interstitial Si near the interface of Si4O5N2 on Si(001), 1.2 Å into the Si from interface 1, bonded to 1 N + 1 O + 1 Si at charge +2, bonded to 1 N + 3 Si at charge 0 / DFT-HSE06 (remark: one site in one model; a metastable level; this method missed its lab check) / thermodynamic charge-state transition energy (+2/+1) from the top of the silicon valence band 0.43 eV / E_CBM(Si) − ε(+2/+1) 0.69 eV / ε(+2/+1) − E_VBM, a-Si4O5N2 2.93 eV / separation between the amorphous Si4O5N2 conduction-band edge and the +2/+1 trap level, EC − Et 3.07 eV / thermodynamic charge-state transition energy (+1/0) from the top of the silicon valence band 0.30 eV / E_CBM(Si) − ε(+1/0) 0.82 eV
interstitial Si near the interface of SiO2 on Si(001) (model 3), 5.4 Å into the Si from interface 1, bonded to 4 Si at charge +2, bonded to 4 Si at charge -1 / DFT-r2SCAN (remark: one site in one model; the defect moves or rebonds away from this site; its depth differs with its charge; the same calculation in HSE06 missed its lab check) / thermodynamic charge-state transition energy (+2/0) from the top of the silicon valence band 0.35 eV